Simulation summary

| crystal | case | functional | remark | log10 of the net rate per site in s⁻¹, ignoring competing reactions (150 °C) | log10 of the net rate per site in s⁻¹, ignoring competing reactions (250 °C) | log10 of the net rate per site in s⁻¹, ignoring competing reactions (350 °C) |
|---|---|---|---|---|---|---|
| amorphous SiO2 with 4.1 OH per 100 Å² of surface | reaction O-H* + Hf(NMe2)4 → O-Hf(NMe2)3* + HNMe2 (Hf(NMe2)4 = tetrakis(dimethylamido)hafnium) at a full inhibitor layer of HCOOH (bound by HCOOH + OH* → CHO2* + H2O; 4.1 per nm²), less one molecule per cell,, 1.45 nm² cell, gas at 10 Pa | transition-state theory on r²SCAN+rVV10 | not checked against measurements; from a constrained structure, not a true saddle; one patch of a glass that a learned potential made; the slab has a lower form; with estimated vibrations | 4.1 | 3.7 | 2.5 |